Calculated properties

At the r2SCAN level, Cu2InF6 (Pnnm) shows an energy above hull (E_hull) of 88 meV per atom, a cohesive energy of the solid of 3.79 eV/atom and a calculated density of 4.80 g/cm3.

According to r2SCAN, LiMnAs (P4/nmm) (absolute temperature 300 K) has a κ_lat (a axis) of 11 W/m·K, a κ_L,b of 11 W/m·K and a c-axis phonon thermal conductivity k_ph of 6.3 W/m·K.